When Ru1 Ta5 [#65] is calculated with r²SCAN, the cell parameter a is 4.641 Å, the b-axis length is 13.74 Å, the unit-cell edge length c is 3.220 Å, the mass per unit volume is 16.26 g/cm³ and the average nearest-neighbor distance ⟨dNN⟩ is 2.775 Å.